Calculated properties

## ScMgPd (space group I4mm, No. 107)
r²SCAN results
average volume per atom: 19.0 Å^3/atom

## Sc2PdAl8 (space group P4/mmm)
r²SCAN results
CIE 1976 lightness: 81
CIELAB a*: -1
yellowness (b*): -3
chroma C*: 3

## RbBiF6 (space group P42/mcm)
r²SCAN + SOC results
r²SCAN bandgap including SOC: 4.03 eV

## Bi2FeAlO6 (space group R3, No. 146)
r²SCAN+U results
magnitude of the Fe spin magnetic moment with spin-orbit coupling: 3.95 Bohr magnetons

## Ba2Ir2InSn3 (space group Cm, No. 8)
r²SCAN results
electron occupation of the 5p subshell per indium atom: 2.3
normalized first moment of the occupied In 5p projected density of states about E_F: -2.76 eV
electron occupation of the 5s subshell per tin atom: 1.5
normalized first moment of the occupied Sn 5s projected density of states about E_F: -7.42 eV
electron occupation of the 5p subshell per tin atom: 2.9
normalized first moment of the occupied Sn 5p projected density of states about E_F: -2.88 eV

## RuPS (space group P21, No. 4)
r²SCAN results
slope of E_g versus pressure: 2.0 meV/GPa
calculated ∂E_g/∂(ln V): -0.35 eV
calculated direct band gap deformation potential ∂E_g,dir/∂ln V: -1.66 eV
bulk modulus under hydrostatic loading: 179 GPa

## TaNiSe3 (space group Ama2, No. 40)
r²SCAN+rVV10 results
small-sphere absorption in water over the 400–700 nm range: 16 μm²/μm³
small-sphere absorption in water over the 700–1350 nm range: 7.4 μm²/μm³

## NaMnPaS4 (space group Imma, No. 74)
HSE06 results
calculated band-gap energy: 2.21 eV

## BaPtTeO6 (space group P312, No. 149)
r²SCAN + SOC results
r²SCAN bandgap including SOC: 2.47 eV

## Np6PuN12 (space group R-3, No. 148)
r²SCAN results
calculated band-gap energy: 0.00 eV

## Ho3Co2Ge3 (space group Cmcm, No. 63)
r²SCAN results
mean Bader charge on holmium atoms: 1.51 e
mean Bader charge on cobalt atoms: -0.54 e
mean Bader charge on germanium atoms: -1.15 e

## LaMg5 (space group Cmmm, No. 65)
r²SCAN results
real part of the dielectric constant at a wavelength of 633 nm: -16
optical dielectric constant (imaginary part, 633 nm): 23

## Pd6AuIn2 (space group C2/m)
r²SCAN results
remark: elastically unstable
elastic stiffness constant C11: 243 GPa
elastic stiffness constant C12: 118 GPa
elastic stiffness constant C13: 113 GPa
elastic stiffness constant C22: 249 GPa
elastic stiffness constant C23: 98.6 GPa
elastic stiffness constant C33: 259 GPa

## CoMn5O12 (space group C2/m, No. 12)
HSE06 results
calculated band-gap energy: 2.72 eV

## Ni3P (space group Pnma, No. 62)
r²SCAN results
mean Bader charge on nickel atoms: 0.14 e
mean Bader charge on phosphorus atoms: -0.43 e

## Sr3N2 (space group Ia-3)
r²SCAN + SOC results
magnitude of the valence-band spin splitting: 0.00 meV
valence-band spin-splitting constant: 0.00 eV Å
spin splitting of the conduction band: 0.00 meV
conduction band spin splitting parameter α_c: 0.00 eV Å

## CoAs (space group Pnma, No. 62)
r²SCAN results
size of the As NMR quadrupolar coupling C_Q: 78.3 MHz
highest-frequency As NQR line: 42.4 MHz

## Sc5Au4Zn (space group P4/mmm, No. 123)
r²SCAN results
maximum ρλ over the transport axes: 17.7 ×10⁻¹⁶ Ω m²

## HoNi2P2 (space group I4/mmm, No. 139)
r²SCAN results
average interband contribution to Im(ε) in the 800–2500 nm range: 26

## C6H7N3 (space group P21/c, No. 14)
r²SCAN+rVV10 results
electron effective mass: 2.20 m0

## Pb2PaCl8 (space group C2/m, No. 12)
r²SCAN+rVV10 results
on-site magnetic moment m_Pa: 0.92 Bohr magnetons

## CaV2As2 (space group I4/mmm, No. 139)
r²SCAN results
average interband contribution to Im(ε) in the 800–2500 nm range: 17

## Ba2MgZn4In3 (space group P-4m2, No. 115)
r²SCAN results
⟨V_Bader⟩(Ba): 28.4 Å3
⟨V_Bader⟩(Mg): 10.2 Å3
⟨V_Bader⟩(Zn): 24.9 Å3
⟨V_Bader⟩(In): 29.7 Å3

## Ca3Zn4Si2 (space group C2/m, No. 12)
r²SCAN results
R(450 nm): 49 %
R(550 nm): 57 %
R(633 nm): 60 %
R(650 nm): 61 %

## Ti6Si2S (space group P-62m, No. 189)
r²SCAN results
plasma frequency: 1.87 eV
Fermi velocity v_F (rms): 1.76 ×10⁵ m/s
resistivity–mean free path product (ρλ): 28.3 ×10⁻¹⁶ Ω m²
minimum plasma energy ħω_p: 1.75 eV
largest intraband plasma frequency: 2.10 eV
ρλ product along the best axis: 25.8 ×10⁻¹⁶ Ω m²

## C2H6PONSCl2 (space group P-1, No. 2)
r²SCAN+rVV10 shifted to the HSE06 gap results
n(589 nm) at 3° from the b axis: 1.73
n (λ = 589 nm, E at 35° to c): 1.80
index of refraction at 41° to the a-axis for a wavelength of 589 nm: 1.83

## KCuAsO4 (space group I-4, No. 82)
r²SCAN results
formation energy relative to the convex hull: 74 meV/atom
cohesive energy (E_coh): 4.06 eV per atom
calculated density: 3.60 g/cm^3

## Ru2MoGa (space group Fm-3m, No. 225)
r²SCAN results
density of states at the Fermi level: 0.54 per eV per atom

## Sr6Rh2Sn (space group Immm)
r²SCAN results
magnetization M: 0.13 Bohr magnetons per atom

## EuAl2O(BO3)2 (space group R32, No. 155)
r²SCAN results
m_e* in the ab plane: 0.58 m0
electron effective mass along c: 0.51 m0

## YScTe2 (space group P-3m1, No. 164)
r²SCAN+rVV10 results
elastic stiffness constant C11: 95.1 GPa
elastic stiffness constant C12: 36.5 GPa
elastic stiffness constant C13: 62.8 GPa
elastic stiffness constant C33: 113 GPa
elastic stiffness constant C44: 63.9 GPa
elastic stiffness constant C14: -3.6 GPa

## VOTe (space group Pmmn)
r²SCAN+rVV10 results
magnitude of the V spin magnetic moment with spin-orbit coupling: 1.39 Bohr magnetons
magnitude of the Te spin magnetic moment with spin-orbit coupling: 0.17 Bohr magnetons
net spin moment μ_S from a spin-orbit calculation: 1.56 μB per formula unit